Sc-Ti-Mn-Rh compound Sc<sub>2</sub>Ti<sub>2</sub>MnRh<sub>5</sub> (R-3m, no. 166) by r²SCAN => ρ 8.16 g/cm^3, ΔE vs. competing phases 19 meV atom⁻¹, atomisation energy per atom 5.66 eV per atom, total density of states (TDOS) at E<sub>F</sub> 0.54 per eV per atom
UNpOsB<sub>6</sub> (uranium neptunium osmium boride) (Pbam, no. 55) by r²SCAN => ρ 12.57 g/cm^3, atomisation energy per atom 6.68 eV per atom, total density of states (TDOS) at E<sub>F</sub> 0.402 per eV per atom
K<sub>3</sub>Fe<sub>4</sub>Cl<sub>12</sub> (potassium iron chloride) (P1, no. 1) by r2SCAN+U+rVV10 => ρ 2.82 g/cm^3, ΔE vs. competing phases 48 meV atom⁻¹
BiCdO<sub>2</sub>Cl (I4mm, no. 107) by r2SCAN+rVV10 => ρ 7.31 g/cm^3, atomisation energy per atom 3.51 eV per atom
VP2O7 (P21/c) by r2SCAN+U => ρ 3.53 g/cm^3, ΔE vs. competing phases 32 meV atom⁻¹
Mn-Ni-Al compound Mn<sub>2</sub>NiAl (Pmma, no. 51) by r2SCAN+rVV10 => ρ 6.28 g/cm^3, ΔE vs. competing phases 45 meV atom⁻¹, atomisation energy per atom 4.19 eV per atom, total density of states (TDOS) at E<sub>F</sub> 0.55 per eV per atom
K<sub>2</sub>Nb<sub>3</sub>Cl<sub>9</sub> (potassium niobium chloride) (C2/m, no. 12) by r2SCAN+rVV10 => ρ 3.23 g/cm^3, ΔE vs. competing phases -33 meV atom⁻¹, atomisation energy per atom 4.26 eV per atom
NaTl2BiF6 (C2/m) by r2SCAN+rVV10 => ρ 7.19 g/cm^3, ΔE vs. competing phases 36 meV atom⁻¹, atomisation energy per atom 3.77 eV per atom
Ni-Pd compound NiPd (I4<sub>1</sub>/amd, no. 141) by r²SCAN => ρ 10.61 g/cm^3, ΔE vs. competing phases 59 meV atom⁻¹, atomisation energy per atom 4.33 eV per atom, total density of states (TDOS) at E<sub>F</sub> 1.21 per eV per atom
LaCuOTe (lanthanum copper oxytelluride) (P4/nmm, no. 129) by r2SCAN+rVV10 => ρ 7.15 g/cm^3, ΔE vs. competing phases 0 meV atom⁻¹, atomisation energy per atom 5.53 eV per atom
La<sub>2</sub>InAs (lanthanum indium arsenide) (Cmcm, no. 63) by r²SCAN => ρ 6.11 g/cm^3, ΔE vs. competing phases 32 meV atom⁻¹, atomisation energy per atom 4.49 eV per atom, total density of states (TDOS) at E<sub>F</sub> 0.68 per eV per atom
In<sub>5</sub>SnSb<sub>3</sub>Te (P1, no. 1) by r2SCAN+rVV10 => ρ 5.60 g/cm^3, ΔE vs. competing phases 10 meV atom⁻¹, atomisation energy per atom 2.96 eV per atom
RbNaCu<sub>2</sub>O<sub>4</sub> (rubidium sodium copper oxide) (P2<sub>1</sub>/m, no. 11) by r2SCAN+rVV10 => ρ 3.92 g/cm^3, ΔE vs. competing phases 49 meV atom⁻¹, atomisation energy per atom 3.83 eV per atom
BiOI (bismuth oxyiodide) (R-3m, no. 166) by r2SCAN+rVV10 => ρ 7.67 g/cm^3, ΔE vs. competing phases 132 meV atom⁻¹, atomisation energy per atom 3.25 eV per atom [lab value: BiOI (tetragonal, P4/nmm): density 7.92 g/cm³ (298 K)]
Ba<sub>3</sub>In<sub>2</sub>O<sub>5</sub>Cl<sub>2</sub> (I4/mmm, no. 139) by GGA-PBE => ρ 5.62 g/cm^3, ΔE vs. competing phases 7 meV atom⁻¹, atomisation energy per atom 4.61 eV per atom
Li-Ir compound Li<sub>3</sub>Ir (Fm-3m, no. 225) by r²SCAN => ρ 6.80 g/cm^3, atomisation energy per atom 2.89 eV per atom, total density of states (TDOS) at E<sub>F</sub> 0.16 per eV per atom
Li<sub>2</sub>NH (lithium imide) (Pnma, no. 62) by GGA-PBE => ρ 1.41 g/cm^3, ΔE vs. competing phases -19 meV atom⁻¹, atomisation energy per atom 3.19 eV per atom [lab value: Li2NH (anti-fluorite, Fm-3m): density 1.48 g/cm³]
Fe<sub>2</sub>Se<sub>3</sub> (iron(III) selenide) (Cmcm, no. 63) by r²SCAN => ρ 4.53 g/cm^3, atomisation energy per atom 3.69 eV per atom
Eu-Mg-In compound EuMg<sub>2</sub>In<sub>5</sub> (P4/mmm, no. 123) by GGA-PBE => ρ 6.35 g/cm^3, ΔE vs. competing phases 12 meV atom⁻¹, atomisation energy per atom 2.31 eV per atom, total density of states (TDOS) at E<sub>F</sub> 0.57 per eV per atom
Li-Ni-Sn compound LiNi<sub>2</sub>Sn (F-43m, no. 216) by r²SCAN => ρ 7.80 g/cm^3, ΔE vs. competing phases 89 meV atom⁻¹, atomisation energy per atom 3.69 eV per atom, total density of states (TDOS) at E<sub>F</sub> 0.55 per eV per atom
Na<sub>2</sub>OsTaO<sub>6</sub> (sodium osmium tantalum oxide) (C2/m, no. 12) by r2SCAN+rVV10 => ρ 7.51 g/cm^3, atomisation energy per atom 5.82 eV per atom, total density of states (TDOS) at E<sub>F</sub> 0.059 per eV per atom
Li<sub>10</sub>Pd<sub>2</sub>O<sub>7</sub> (lithium palladium oxide) (I-4m2, no. 119) by r²SCAN => ρ 3.87 g/cm^3, ΔE vs. competing phases 59 meV atom⁻¹, atomisation energy per atom 3.98 eV per atom
KGdSnTe<sub>4</sub> (potassium gadolinium tin telluride) (P2<sub>1</sub>, no. 4) by r2SCAN+rVV10 => ρ 5.38 g/cm^3, ΔE vs. competing phases 70 meV atom⁻¹, atomisation energy per atom 3.62 eV per atom
FeCo<sub>2</sub>As (iron cobalt arsenide) (Fm-3m, no. 225) by r²SCAN => ρ 8.60 g/cm^3, atomisation energy per atom 4.28 eV per atom, total density of states (TDOS) at E<sub>F</sub> 0.74 per eV per atom
AgVF<sub>7</sub> (silver vanadium fluoride) (C2/m, no. 12) by r2SCAN+U => ρ 4.21 g/cm^3, ΔE vs. competing phases 40 meV atom⁻¹
YAlH<sub>3</sub>F<sub>9</sub> (R3, no. 146) by r²SCAN => ρ 2.89 g/cm^3, ΔE vs. competing phases 61 meV atom⁻¹, atomisation energy per atom 4.65 eV per atom
CsTl<sub>4</sub>F<sub>5</sub> (cesium thallium fluoride) (C2/m, no. 12) by r²SCAN => ρ 7.62 g/cm^3, atomisation energy per atom 3.37 eV per atom
LiNiF4 (Cmc21) by r2SCAN+U => ρ 3.50 g/cm^3
CuCrF<sub>6</sub> (copper chromium fluoride) (R-3, no. 148) by r2SCAN+U => ρ 4.31 g/cm^3, ΔE vs. competing phases -28 meV atom⁻¹
UOF<sub>2</sub> (P6<sub>3</sub>/mmc, no. 194) by r2SCAN+rVV10 => ρ 9.93 g/cm^3, atomisation energy per atom 6.55 eV per atom
NaSH (sodium hydrosulfide) (P2<sub>1</sub>/m, no. 11) by r²SCAN => ρ 1.83 g/cm^3, ΔE vs. competing phases -90 meV atom⁻¹, atomisation energy per atom 2.93 eV per atom [lab value: NaSH (rhombohedral, R-3m): density 1.79 g/cm³]
Mn<sub>3</sub>Fe<sub>2</sub>Se<sub>6</sub> (manganese iron selenide) (C222, no. 21) by r²SCAN => ρ 4.61 g/cm^3, atomisation energy per atom 3.75 eV per atom